First-principles data

Q: What does GGA-PBEsol give for carbon at the nitrogen position (site 4 of 5) in Ta2CrV2N5 (P3m1) (20% C)?
A: The density of states within about 0.4 eV of the Fermi level is 0.418 states/eV per atom.

Q: What does MACE-MPA-0 (machine-learned potential) give for chlorine at the oxygen position (next to 1 Al and 2 Ga) in GaAlO3 (Cm) (1 in 18)?
A: The substitution energy is 4.22 eV.

Q: What does r²SCAN give for Al2ZrO5 (Cmcm)?
A: The mean electron effective mass is 1.45 electron masses.

Task: estimate the r²SCAN result for ruthenium at the cobalt position in CsCl-type cobalt monosilicide (Pm-3m) (1 in 16) (remark: doubtful: the average over energy may be far from the value at the Fermi level itself, and can even change the other way).
Answer: density of states within about 0.4 eV of the Fermi level 0.268 states/eV per atom and spin polarisation near the Fermi level -8.13 %

Task: estimate the LDA result for a Co2AlPb2(10-10) slab (P-3m1) (6.9 Å film).
Answer: work function 4.13 eV

Q: What does MS2 give for the (010) surface of Ge2STe (Cm) (6.0 Å film)?
A: The electron affinity is 4.28 eV.

Q: What does PET-MAD-S 1.6 (machine-learned potential) give for Y substituting for Sr in SrCu4As2 (R-3m) (1 in 4)?
A: The substitution energy is -0.20 eV.

Task: estimate the PET-OMAD-S+D3(BJ) (machine-learned potential) result for a neutral tellurium vacancy defect (site 2 of 6) in BiSb3Te6 (Cm) (30-atom cell, from the pure elements).
Answer: formation energy 1.58 eV